Computed values

| formula | symmetry | case | method | strain energy [meV per atom] | average in-plane stress (tensile positive) [GPa] |
|---|---|---|---|---|---|
| RbCsHOCl | P1, no. 1 | (001) biaxial strain, ε = -0.75% | GAM | 0.646 | -0.272 |